Simulation summary

* InBiO4 (P2/c, No. 13), in the YBiO4 lattice: DFT (r2SCAN) avg. NN distance rNN 2.102 Å, mean In-site bond distance (CN = 8) 2.419 Å
* Hf4MoPd (P4/mmm, No. 123), in the Ti4MoPd lattice: DFT (r2SCAN) avg. NN distance rNN 2.707 Å, mean Hf-site bond distance (CN = 14) 2.940 Å
* InS (R3m, No. 160), -3.6% (0001) biaxial strain, out-of-plane dimension fixed: r2SCAN+D3(BJ) avg. NN distance rNN 2.485 Å, distance from sulfur to the closest atom in its first coordination shell 2.485 Å, d_max from S to its first coordination shell 2.486 Å
* AuCuS (Cmcm, No. 63), in the AgCuS lattice: DFT (r2SCAN) avg. NN distance rNN 2.292 Å, mean Au-site bond distance (CN = 2) 2.357 Å
* PdCu5 (P-62m, No. 189), in the PdZn5 lattice: DFT (r2SCAN) avg. NN distance rNN 2.660 Å, mean Cu-site bond distance (CN = 12) 2.698 Å
* Ga7P5As2 (R3m, No. 160), in the In7P5As2 lattice: DFT (r2SCAN) avg. NN distance rNN 2.559 Å, mean Ga-site bond distance (CN = 4) 2.583 Å
* MoPdGe (P-62m, No. 189), in the TiPdGe lattice: DFT (r2SCAN) avg. NN distance rNN 2.560 Å, mean Mo-site bond distance (CN = 11) 2.853 Å
* BaMoO4 (Cmcm, No. 63), in the SrMoO4 lattice: DFT (PBEsol) avg. NN distance rNN 1.899 Å, mean Ba-site bond distance (CN = 8) 2.649 Å
* RbMgAgTe2 (I-4m2, No. 119), uniaxial [001] strain of +1%, laterally clamped: DFT (r2SCAN) avg. NN distance rNN 3.070 Å, distance from tellurium to the closest atom in its first coordination shell 2.862 Å, d_max from Te to its first coordination shell 2.862 Å
* Lu2YAlO6 (R-3, No. 148), in the La2YAlO6 lattice: DFT (r2SCAN) avg. NN distance rNN 2.063 Å, mean Lu-site bond distance (CN = 6) 2.286 Å
* CdHgZn2S4 (P-42m), +3.6% shear strain between [110] and [001]: hybrid DFT (HSE06) avg. NN distance rNN 2.405 Å, distance from sulfur to the closest atom in its first coordination shell 2.358 Å, d_max from S to its first coordination shell 2.549 Å
* Pd4CuIn (P3m1, No. 156), in the Ag4CuIn lattice: DFT (PBEsol) avg. NN distance rNN 2.770 Å, mean Pd-site bond distance (CN = 12) 2.873 Å